Within GGA-PBEsol, the NiAl2 (100) surface [C2/m] (slab thickness = 6.4 Å) is found to have a surface energy of 1.20 J/m2.